Simulation summary

| Compound | Space group | Case | Theory | Remark | Result |
|---|---|---|---|---|---|
| β-Si3N4 | - | palladium dopant on a silicon site, spin-polarized, total moment 1 μB at charge state +1 and 2 μB at charge state 0 | HSE06 hybrid DFT | the spin is unsure; such values missed their lab check | emission linewidth at 0 K for electron capture by the +1 charge state 0.46 eV |
| (2×2)-O_hcp/Ru(0001) at θ_O = 0.25 | - | surface Ru atom (bonded to 9 Ru, and to Cl of the adsorbate; 1.2 Å below the adsorbate-free surface's top heavy atom; one of 3 alike) beside intact adsorbed TiCl4, coverage 0.99 × 10¹⁴ cm⁻² | PBEsol ΔSCF on r2SCAN+rVV10 geometries | its lab check passed, but had no case like this; partly dissociated, with a bond stretched by over 18%; at best metastable, as a reacted form is lower; a bond of the surface opens | EB(Ru 3d5/2) (EF = 0, calibrated to one experimental line) 279.78 eV; ruthenium 3d5/2 core-electron binding energy shift (ΔCEBE) from the same level in the substrate -0.22 eV |
| amorphous In-Zn oxide (In:Zn = 5:1) | - | Zn atom (neighbours O at 1.95, 1.98, 2.06 and 2.17 Å; nearest metal Zn at 2.72 Å; 2.54 Å from the defect) at an O vacancy (charge +2; the missing O was bonded to 3 In and 1 Zn; nearest metals Zn at 2.5 Å, In at 2.6 Å, In at 2.7 Å, In at 2.7 Å and In at 3.0 Å) | HSE06 ΔSCF on r2SCAN geometries | not checked against measurements; a learned potential made the glass; without the cell's charged background, about 0.2 eV higher per unit of positive charge | core-electron binding energy shift ΔCEBE of Zn 2p from the Zn mean in the defect-free film 0.93 eV |
| third transition state in the aqueous cleavage of the Ge-Ge bond of Ge(OH)3-GeH3 (a cluster model of germanium) by HF2⁻ | - | 3 further explicit waters, etchant at 1 mol/L, associative path; at this point: H transfer | ωB97M-V/SMD//B3LYP-D4 | - | partial charge on the central Ge from IAO population analysis 1.83 e; net atomic charge of the leaving Ge from IAO population analysis -0.14 e |
| flat-layered hexagonal phase of ZnO, with out-of-plane buckling not allowed | - | in-plane lattice fixed to that of wurtzite (0001) at +3% biaxial strain | RPA@r2SCAN on r2SCAN+rVV10 geometries | not checked against measurements | total energy relative to the wurtzite-structure film 128.4 meV per formula unit |
| rutile TiO2 | P42/mnm | Ag on Ti's site, net spin 0 μB at charge -1 and 1 μB at charge -2, in a metastable form at charge -2 | HSE06 hybrid DFT | the spin is unsure; depends on the cell's size | mass-weighted displacement ΔQ between charge states -1 and -2 3.35 amu^½ Å; maximum atomic displacement between charge states -1 and -2 0.27 Å |
| low-density a-InGaZnO4 (ρ = 5.53 g/cm³) | - | O atom (bonded to 2 In and 1 Zn; 1.83 Å from the defect) at an O vacancy holding one H (charge +1; as H on metal; the missing O was bonded to 3 In and 1 Zn; nearest metals In at 1.8 Å, In at 2.5 Å, In at 2.8 Å, In at 2.9 Å and Zn at 3.0 Å) | r2SCAN meta-GGA | not checked against measurements; a learned potential made the glass; without the cell's charged background, about 0.2 eV higher per unit of positive charge; with the core hole its sign may differ | initial-state chemical shift of the O 1s binding energy from its mean in the defect-free film -0.29 eV; O 1s BE shift (initial state only, same atom, defective minus pristine) -0.07 eV |
| CuAu-ordered Ga0.5Al0.5As | - | platinum dopant on an aluminum site, chemically ordered alloy | r2SCAN with HSE06 band edges | spin-orbit coupling matters here, and is left out; less sure for a partly filled d or f shell; a charge may not be stable | (+1/+2) thermodynamic transition level above the valence band edge 0.10 eV; (+1/+2) thermodynamic transition level below the conduction band edge 1.75 eV; (−2/−1) thermodynamic transition level above the valence band edge 1.56 eV; (−2/−1) thermodynamic transition level below the conduction band edge 0.29 eV |
| clean Mo(110) | - | reaction [CHO2]* + MoCl5 → Cl* + [CHO2]MoCl4* at a full inhibitor layer of HCOOH (bound by HCOOH → CHO2* + ½ H2; 7.2 per nm²), supercell area 1.54 nm², p_gas = 10 Pa | transition-state theory on rev-vdW-DF2//r2SCAN+rVV10 | not checked against measurements; each molecule is taken to wait as the bound ion; from a constrained structure, not a true saddle; the constraint may raise the top; with estimated vibrations | log10 of the rate constant of the reverse reaction in s⁻¹ at 400 °C 9.9 |
| cyclo[CCCHCHCH]* to CCHCHCHC* over Si-terminated NiSi2(111) | - | - | harmonic transition-state theory on rev-vdW-DF2 | this method missed its lab check on barriers | 200 °C forward rate constant, log10(k/s⁻¹) -13.5; 300 °C forward rate constant, log10(k/s⁻¹) -8.7; 400 °C forward rate constant, log10(k/s⁻¹) -5.3 |
| Bi on W's site in free-standing monolayer 2H-WS2 | - | - | HSE06 hybrid DFT | such sites, shapes and spins missed their lab check | net spin magnetic moment (q = -1) 0.0 Bohr magnetons; Bi–S bond length to the nearest neighbor (q = -1) 2.64 Å; Bader charge on Bi (q = -1) 1.34 e; net spin magnetic moment (q = -2) 1 Bohr magnetons; Bi–S bond length to the nearest neighbor (q = -2) 2.66 Å; Bader charge on Bi (q = -2) 1.34 e |
| rutile TiO2 | - | (101) film clamped to the lattice of RhO2, space group P21/c, the ideal rutile cell's axes, single domain at 0 K and fixed strain | r2SCAN+rVV10 with PBEsol's Born charges and ε∞ | this method missed its lab check; undoped rutile TiO2 comes out much too soft | effective dielectric constant perpendicular to the film plane over a ±1 MV/cm field range 248; electric-field-induced polarisation normal to the film plane at 1 MV/cm 21.91 μC/cm²; dielectric energy storage density under a field of 1 MV/cm perpendicular to the film 9.77 J/cm³ |
| amorphous In-Ga-Zn oxide (In:Ga:Zn = 4:2:3) | - | Zn atom (bonded to 4 O; 3.49 Å from the defect) at an O vacancy holding one H (charge -1; as H on metal; the missing O was bonded to 3 In; nearest metals In at 1.4 Å, In at 2.1 Å, In at 2.3 Å, Zn at 2.9 Å and Zn at 3.3 Å) | r2SCAN meta-GGA | such values missed their lab check; a learned potential made the glass; it may ionize in a larger cell; metals trap two of the electrons, and in HSE06 such forms are almost never as stable as charge +1 | ⁶⁷Zn NMR quadrupolar coupling parameter C_Q -29.7 MHz; EFG tensor asymmetry 0.27 |
| isolated system of one neutral boron atom and one neutral silicon atom | - | energies in the center-of-mass system, collision at zero impact parameter, lowest state found | scalar-relativistic r2SCAN | not checked against measurements | minimum approach distance at an energy of 1000 eV 0.2682 Å; minimum approach distance at an energy of 3000 eV 0.1447 Å |
| the gas-phase dissociative electron attachment e⁻ + W(O)Me2 → W(O)Me + CH3⁻ | - | - | PBE0-D3(BJ)//ωB97X-D3(BJ) | not checked against measurements; a ground state's spin is unsure | 0 K thermochemical threshold energy 3.32 eV |
| initially bare RuAl(110), after adsorbing 8.0 H per nm² | - | 1.00 nm² cell | rev-vdW-DF2//r2SCAN+rVV10 | r2SCAN+rVV10 missed its lab check on level shifts; r2SCAN+rVV10's magnetism here may be an artefact | WF 5.05 eV; ΔΦ relative to the unmodified surface 0.12 eV |